First-principles data

Calculations on MgGeP2 in P-4m2 with DFT-r2SCAN yield a minimum Ge–P interatomic distance of 2.36 Å and a minimum Mg–P interatomic distance of 2.50 Å. Calculations on electrons in BeGeAsP in I212121 with r2SCAN + spin-orbit coupling (remark: The undoped crystal's own electrons and holes change the coefficient by 10 μV/K or more up to 10¹⁸ per cm³ at 900 K, and the second set's often at heavier doping and lower temperature too. Those values hang on the gap, and on giving electrons and holes the same relaxation time. r2SCAN usually makes a gap too narrow. HSE06 gives these bands a gap of 1.32 eV) yield a thermoelectric power (TEP) at 600 K with doping of 1e+18 per cubic centimetre of -539 uV/K, a thermoelectric power (TEP) at 600 K with doping of 1e+19 per cubic centimetre of -344 uV/K, a thermoelectric power (TEP) at 600 K with doping of 1e+20 per cubic centimetre of -171 uV/K and a thermoelectric power (TEP) at 600 K with doping of 1e+21 per cubic centimetre of -74 uV/K. Calculations on CePdBi in F-43m with r2SCAN+rVV10 and HSE06 yield a high-frequency relative permittivity of 17.0, an ε$_{ion}$ of 2.36, a refractive index of 4.12, a birefringence of 0.000, a below-gap reflectance of 0.371 and an electronic polarisability of 16.0 Å³ per formula unit. With DFT-r2SCAN, we obtain for GeMg$_{6}$O$_{8}$ in Fm-3m (calculated at 600 K) a median mean free path of heat carriers of 19 nm, a median v$_{g}$ (heat carriers) of 5.1 km/s and a median τ of heat-carrying phonons of 3.3 ps. With r2SCAN+rVV10, we obtain for CeK$_{3}$Se$_{6}$Y$_{2}$ in C2/m a √⟨u²⟩ per Cartesian component for K at 0 K of 0.061 Å, a √⟨u²⟩ per Cartesian component for Ce at 0 K of 0.037 Å, a √⟨u²⟩ per Cartesian component for Y at 0 K of 0.041 Å and a √⟨u²⟩ per Cartesian component for Se at 0 K of 0.044 Å. Calculations on NaNi(SO4)F·2H2O in P21/m with r2SCAN+U yield a calculated bandgap energy of 4.86 eV. Calculations on n-type carriers in ordered BaTe$_{0.2}$S$_{0.8}$ in C2/m with HSE06 + spin-orbit coupling yield a thermoelectric power (TEP) at 300 K with doping of 1e+18 per cubic centimetre of -498 uV/K, a thermoelectric power (TEP) at 300 K with doping of 1e+19 per cubic centimetre of -303 uV/K, a thermoelectric power (TEP) at 300 K with doping of 1e+20 per cubic centimetre of -127 uV/K and a thermoelectric power (TEP) at 300 K with doping of 1e+21 per cubic centimetre of -31 uV/K. With DFT-r2SCAN, we obtain for O$_{16}$Ru$_{7}$Ti in Immm a % change in a per 1% change in cell volume of 0.42, a Δb/b (%) per 1% ΔV/V of 0.40 and a percent change in lattice parameter c per 1% change in volume of 0.19. With DFT-r2SCAN, we obtain for Sn$_{4}$Sr in Cmcm a √⟨u²⟩ per Cartesian component for Sr at 298 K of 0.123 Å and a √⟨u²⟩ per Cartesian component for Sn at 298 K of 0.134 Å. With r2SCAN + spin-orbit coupling, we obtain for hole-type charge carriers in GeS$_{4}$Zn$_{2}$ in I-42m a thermoelectric power (TEP) at 600 K with doping of 1e+18 per cubic centimetre of 777 uV/K, a thermoelectric power (TEP) at 600 K with doping of 1e+19 per cubic centimetre of 578 uV/K, a thermoelectric power (TEP) at 600 K with doping of 1e+20 per cubic centimetre of 381 uV/K and a thermoelectric power (TEP) at 600 K with doping of 1e+21 per cubic centimetre of 193 uV/K. Calculations on AsRuSb in Pmn2$_{1}$ with DFT-r2SCAN yield a position of the strongest infrared absorption band of 197 cm-1, an intensity of the strongest IR band of 635 km/mol, a total IR intensity of 1725 km/mol and a highest polar longitudinal optical phonon frequency of 298 cm-1. Calculations on n-type carriers in CdC$_{5}$ONH$_{5}$Cl$_{2}$ in C2/c with r2SCAN + spin-orbit coupling yield a thermoelectric power (TEP) at 900 K with doping of 1e+18 per cubic centimetre of -751 uV/K, a thermoelectric power (TEP) at 900 K with doping of 1e+19 per cubic centimetre of -552 uV/K, a thermoelectric power (TEP) at 900 K with doping of 1e+20 per cubic centimetre of -353 uV/K and a thermoelectric power (TEP) at 900 K with doping of 1e+21 per cubic centimetre of -145 uV/K. With r2SCAN+rVV10 and r2SCAN, we obtain for Hg3ZrS2Cl6 in P21/c a Fröhlich coupling constant α for electrons of 4.19, a polaron binding energy E$_{pol}$ (electron) of 92 meV, an effective mass of the electron polaron of 3.2 mₑ, a hole–LO-phonon Fröhlich coupling α$_{h}$ of 6.03 and an average ħω_LO of 21 meV. With r2SCAN+U and HSE06, we obtain for H$_{3}$NaNi in Pm-3m a position of the strongest infrared absorption band of 1427 cm-1, an intensity of the strongest IR band of 4438 km/mol, a total IR intensity of 5585 km/mol and a highest polar longitudinal optical phonon frequency of 1526 cm-1. Calculations on β-lithium metatitanate in C2/c with DFT-r2SCAN yield a maximum phonon frequency of 772 cm-1, a highest long-wavelength LO phonon frequency ω$_{LO}$ of 772 cm-1, an average phonon frequency of 387 cm-1, a Debye characteristic temperature from the first moment of the phonon spectrum of 742 K, a widest gap in the phonon density of states of 0 cm-1 and a zero-point vibrational energy (ZPVE) of 72.0 meV atom⁻¹. Calculations on erbium orthophosphate in I4$_{1}$/amd with DFT-HSE06 yield a high-frequency relative permittivity of 3.03, a refractive index of 1.74, a birefringence of 0.092, a below-gap reflectance of 0.073 and an electronic polarisability of 6.71 Å³ per formula unit. In experiments on it, the refractive index is 1.676 (at 589 nm, in the basal plane).